[GGA-PBEsol] SnCu [P6/mmm]: c-axis resistivity scaling figure of merit (ρ_0λ) = 12.02 10⁻¹⁶ Ω m², ΔE (vs. P63/mmc phase) = 102.0 meV per atom